Simulation summary

r2SCAN+rVV10 predicts that the (130) surface plane of barium manganese sulfide (BaMnS$_2$) (Cmcm) (terminated by Mn over BaS, from the bulk band edges) has a CBM depth below vacuum of 2.3 eV.

r2SCAN predicts that the (100) surface of ZnNi(CN)4 (P42/mcm) (ending in half a plane of Zn over 2 N, from the bulk band edges) has a CBM depth below vacuum of 3.6 eV.

HSE06 predicts that the (100) surface of Ba2BiInS5 (Cmc21) (ending in Ba2BiInS5 over Ba2BiInS5, from the bulk band edges) has a CBM depth below vacuum of 3.0 eV.

HSE06 gives the (111) surface plane of double perovskite NbCrSr$_2$O$_6$ (terminated by a half layer of Cr over SrO$_3$, from the bulk band edges) a CBM depth below vacuum of 1.5 eV.

r2SCAN predicts that the (011) surface of Ba3Ge2B6O16 (P-1) (ending in O over O and B, from the bulk band edges) has a CBM depth below vacuum of 1.7 eV.

HSE06 predicts that the (101) surface of Ba2WO5 (Pnma) (ending in 2 O over Ba, from the bulk band edges) has a CBM depth below vacuum of 1.4 eV.

r2SCAN predicts that the (001) surface plane of TiO(SO$_4$)·H$_2$O (P2$_1$2$_1$2$_1$) (terminated by O over OH, from the bulk band edges) has a CBM depth below vacuum of 4.8 eV.

r2SCAN predicts that the (010) surface of TlCuHfSe3 (Cmcm) (ending in half a plane of Tl over 2 Se, from the bulk band edges) has a CBM depth below vacuum of 3.2 eV.

HSE06 gives the (121) surface plane of olivine-type SnMg$_2$Se$_4$ (terminated by Se (out of 3 Se) over 2 Se (out of 3 Se) and Se, from the bulk band edges) a CBM depth below vacuum of 4.4 eV.

HSE06 gives the (001) surface plane of stannite SnBeCu$_2$S$_4$ (terminated by a half layer of Cu over 2 S, from the bulk band edges) a CBM depth below vacuum of 4.1 eV.

r2SCAN+rVV10 predicts that the (100) surface plane of Sr$_3$SbP (Pnma) (terminated by 2 Sr over Sb, from the bulk band edges) has a CBM depth below vacuum of 1.1 eV.

r2SCAN predicts that the (001) surface plane of Hg$_2$GeSiP$_4$ (I-4) (terminated by a half layer of P over HgSi, from the bulk band edges) has a CBM depth below vacuum of 4.4 eV.